DFT results

Within DFT-r2SCAN, orthorhombic ordered Mg0.2Zn0.8S0.6Te0.4 [Imm2] (ε_[100] = -1%, uniaxial) is found to have a lowest optical phonon frequency at Γ (imaginary shown as negative) of 41.87 cm^-1, an ε_∞ (isotropic average) of 5.981 and a static refractive index n(0) averaged over directions of 2.446.
Within DFT-PBEsol, Ag2CdGeSeTe3 [Cm] is found to have a lowest optical phonon frequency at Γ (imaginary shown as negative) of 26.85 cm^-1.
tetragonal BaLaTi2O5 [P4/mmm] was studied in MACE-MPA-0 (machine-learned potential), where its lowest optical phonon frequency at Γ (imaginary shown as negative) equals 87.75 cm^-1.
Within DFT-r2SCAN, cubic RbCaIrH6 [F-43m] is found to have a lowest optical phonon frequency at Γ (imaginary shown as negative) of 95.93 cm^-1, an ε_∞ (isotropic average) of 3.455, a static refractive index n(0) averaged over directions of 1.859 and a n_e − n_o of 0.000.
tetragonal BeHgPb2As4 [I-42m] was studied in DFT-PBEsol, where its lowest optical phonon frequency at Γ (imaginary shown as negative) equals 35.13 cm^-1.
Within PET-OMat-S+D3(BJ) (machine-learned potential), antimonselite (antimony triselenide) is found to have a lowest optical phonon frequency at Γ (imaginary shown as negative) of 19.86 cm^-1.
Within DFT-PBEsol, KTlO2 [R3m] is found to have a lowest optical phonon frequency at Γ (imaginary shown as negative) of 89.93 cm^-1, an isotropic average of the lattice thermal conductivity tensor at 300 K of 5.177 W/(m·K), a basal-plane (⊥ c) lattice thermal conductivity at T = 300 K of 6.174 W/(m·K), a c-axis lattice thermal conductivity at 300 K of 3.182 W/(m·K) and an average κ_L at 300 K (isotopically pure) of 5.191 W/(m·K).
tetragonal Cd2AsBr [I-42d] was studied in PET-OMAD-S (machine-learned potential), where its lowest optical phonon frequency at Γ (imaginary shown as negative) equals 27.01 cm^-1.
Within BEEF-vdW, 2H-tungsten disulphide ([11-20]–[0001] shear strain: +2.25%) is found to have a lowest optical phonon frequency at Γ (imaginary shown as negative) of 13.21 cm^-1.
Cl3F [Cmc21] (at 6 GPa) was studied in PBEsol+D3, where its lowest optical phonon frequency at Γ (imaginary shown as negative) equals -32.81 cm^-1.
MgHf2Sn [P4/mmm] was studied in PET-MAD-S 1.6 (machine-learned potential), where its lowest optical phonon frequency at Γ (imaginary shown as negative) equals 120.9 cm^-1.
Within HSE06+D3(BJ), hexagonal ordered GaSe0.75S0.25 [P63mc] (under biaxial strain of -2.4% in the (0001) plane) is found to have a lowest optical phonon frequency at Γ (imaginary shown as negative) of 14.76 cm^-1.